DFT results

| formula | symmetry | system | functional | remark | result |
|---|---|---|---|---|---|
| LiAgCdSiSe3Te | P1 | - | hybrid DFT (HSE06) | - | volume 26.3 Å³ per atom |
| BaPb2V6O18 | C2 | - | PET-OMAD-S+D3(BJ) (machine-learned potential) | - | volume 14.5 Å³ per atom |
| GeBi2Te4 | R-3m | [0001] axis strained uniaxially by -1% | r2SCAN+rVV10 | - | energy relative to the unstrained cell 0.322 meV/atom; uniaxial stress, positive in tension -0.321 GPa |
| Pt4SiGe3 | Pm | - | PET-OMAD-S (machine-learned potential) | - | transverse speed of sound in a polycrystal 2.021 km/s; elastic Debye temperature 269.4 K |
| YLu5Ru4In2 | I4/mmm | - | PET-MAD-S 1.6 (machine-learned potential) | - | transverse speed of sound in a polycrystal 2.104 km/s; elastic Debye temperature 255.6 K |
| NiPt3Co4 | C222 | - | hybrid DFT (HSE06) | doubtful: the cell isn't fully relaxed | energy of formation -0.34 eV per atom |
| SnSi7 | R3 | - | DFT (r2SCAN) | doubtful: differences from other cells or methods may come from unequal k-meshes, smearings or other settings | mean linear thermal expansion coefficient at 300 K 3.648 10⁻⁶/K; mean Grüneisen parameter at 300 K 0.502 |
| YAl2N3 | Imm2 | - | SCAN+rVV10 | - | calculated smallest direct gap 2.176 eV |
| SrCaPbSnO6 | Pc | - | hybrid DFT (HSE06) | - | highest zone-centre vibration of the computed cell 690.7 cm⁻¹; energy of mixing from Sr2PbSnO6 and Ca2PbSnO6 in the P21/c structure 7.033 meV/atom |
| In3Al2As5 | R3m | [0001] axis strained uniaxially by +1.5% | DFT (r2SCAN) | - | volume 26.4 Å³ per atom |
| In3BiSb4O12 | P1 | - | r2SCAN+D4 | doubtful: it includes the strain energy of another functional's geometry | energy of mixing from BiSbO3 and InSbO3 in the Pna21 structure 17.58 meV/atom |
| Al4P3Sb | R3m | [0001] axis strained uniaxially by -1.2% | PET-MAD-S 1.6 (machine-learned potential) | - | volume 22.4 Å³ per atom |
| H3F2 | P1 | at a pressure of 6 GPa | rVV10 | - | calculated band gap 8.26 eV |
| ScReNi4 | F-43m | - | MACE-MPA-0 (machine-learned potential) | without LO-TO splitting | top optical phonon 355 cm⁻¹ |
| LaAl2SiSn | P3m1 | - | hybrid DFT (HSE06) | - | volume 24.3 Å³ per atom |
| Zr2VRh | P4/mmm | keeping the Ta2VRh lattice | optPBE-vdW | - | density of states within about 0.2 eV of the Fermi level 1.109 states/eV per atom; mean Fermi velocity 3.345 10⁵ m/s |